- Hf2TiSnS8 [Cm], (100) plane strained biaxially by +3%: PBE+D3(BJ) (remark: doubtful: the gap is so narrow that the bands may be inverted) directionally averaged hole effective mass (harmonic mean) 0.669 m0
- c-Si: DFT (LDA) calculated smallest valence-to-conduction band gap at the same k-point 2.617 eV; vs lab value: smallest direct gap 3.4 eV (300 K)
- HfZrNi2Si4 [Pm], +1.5% biaxial strain in the (001) plane: DFT-PBE N(E) within ~0.2 eV of E_F 0.304 states/eV per atom
- β-FeB [Pnma], (001) plane strained biaxially by -2.25%: DFT-PBE (remark: doubtful) E(ε) − E(0) 13.55 meV per atom
- Ta2NbGe6 [C222]: DFT (LDA) V/N 15.5 Å³/atom
- chalcopyrite ZnSiP2 [I-42d]: DFT-PBE elastic constant C13 60.94 GPa, elastic constant C33 133.1 GPa, elastic constant C44 69.65 GPa, isotropic Poisson ratio (VRH) 0.236, polycrystalline longitudinal elastic wave velocity v_l 6.843 km s⁻¹, polycrystalline transverse sound velocity 4.021 km s⁻¹
- In2GaAlAs4 [Fmm2]: PBE0 calculated smallest valence-to-conduction band gap at the same k-point 1.561 eV
- MgSn3Cd2O6 [P4mm], at 3 GPa: PBE+D3(BJ) calculated smallest valence-to-conduction band gap at the same k-point 0.823 eV
- MnCoPtNi5 [Pmmm], (001) plane strained biaxially by -0.5%: DFT-PBE length of lattice vector a 3.633 Å, unit-cell parameter b 5.061 Å, cell length c 5.126 Å, density 10.62 g/cc, average nearest-neighbor distance 2.521 Å, minimum first-shell coordination distance d_min of Ni 2.512 Å
- C15 TaV2 [Fd-3m], (001) plane strained biaxially by -3%: DFT-PBEsol calculated band-gap energy 0.00 eV; vs lab value: unstrained TaV2 (C-15, Fd-3m): band gap 0 eV (a metal, no gap)
- PbSnO2 [I-4m2]: B3LYP calculated band-gap energy 1.57 eV
- SnTe [R-3m], keeping the GeTe lattice: DFT-PBEsol (remark: doubtful) N(E) within ~0.2 eV of E_F 0.134 states/eV per atom
- ordered In0.5Ga0.5Sb [R-3m]: r2SCAN+SOC (remark: doubtful: it includes the strain energy of another functional's geometry) E_f 0.01 eV per atom
- GaSi2 [P-3m1]: DFT-PBEsol average v_F 12.66 10⁵ m/s
- ZrVWC2 [R3m], (0001) plane strained biaxially by +2.4%: DFT-PBEsol V/N 12.4 Å³/atom
- fluorite-type CoSi2 [Fm-3m], at 4 GPa: DFT-PBEsol N(E) within ~0.2 eV of E_F 0.329 states/eV per atom, average v_F 7.761 10⁵ m/s, enthalpy with the P-3m1 phase taken as zero -283.4 meV per atom
- Cs2AgF4 [I4/mmm]: SevenNet-l3i5 (machine-learned potential) E_f -2.15 eV per atom
- ordered GaP0.375As0.625 [P2], ε_[100] = -1.5%, uniaxial: DFT-r2SCAN length of lattice vector a 7.780 Å, unit-cell parameter b 5.617 Å, cell length c 8.800 Å, density 4.933 g/cc, average nearest-neighbor distance 2.387 Å, minimum first-shell coordination distance d_min of P 2.358 Å
- KAu3S2 [C2/m]: PET-MAD-S 1.6+D3(BJ) (machine-learned potential) (remark: doubtful: it relaxed to a cell whose proportions differ from the given one's by over 8%) bulk modulus B 34 GPa
- ordered Na0.5Li0.5NbO3 [R3], under +1.5% shear between [0001] and [11-20]: DFT-PBE calculated smallest valence-to-conduction band gap at the same k-point 3.125 eV
- BaPbHf2O6 [P4/mmm]: HSE06@PBE calculated smallest valence-to-conduction band gap at the same k-point 4.817 eV
- Li7TaO6 [R3], (0001) plane strained biaxially by +0.5%: MACE-MPA-0 (machine-learned potential) V/N 9.6 Å³/atom
- TiVO4 [Pc]: DFT-PBEsol E_f -2.77 eV per atom
- FeNiGe2O6 [C2/c]: DFT-r2SCAN net magnetization 0.20 μB per atom